Simulation summary

1. quaternary Heusler MnCoNiSn: DFT-r2SCAN K_0 154 GPa
2. Zr₂CoAl₃ (space group P6₃/mmc, No. 194): DFT-r2SCAN total magnetic moment per atom 0.42 Bohr magnetons per atom
3. La₅Sc(0 0 1) surface (space group Cmcm, No. 63): DFT-r2SCAN (remark: on the La2Sc side of (001), C next to La and Sc, H to Sc) r2SCAN CH₄(g) dissociative chemisorption barrier 0.67 eV, E_TS for CH₄ dissociation in r2SCAN 0.67 eV
4. W₆AlGe (space group Pmma, No. 51): DFT-r2SCAN shear modulus 150 GPa, Young's modulus 378 GPa
5. Zn₂Hf₄N₃ (space group P6₃/mmc, No. 194): DFT-r2SCAN total magnetic moment per atom 0.00 Bohr magnetons per atom
6. TlAgZnSiS₄ (space group I-4, No. 82): DFT-HSE06 calculated minimum direct band gap 3.40 eV
7. GeOsSe (space group P2₁/c, No. 14): DD-RSH-CAM with spin-orbit coupling calculated DD-RSH-CAM direct–fundamental gap difference E_g,dir − E_g 0.24 eV
8. Hf₆C₅As₂ (space group P-3m1, No. 164): r²SCAN+rVV10 volume 14.1 Å³ per atom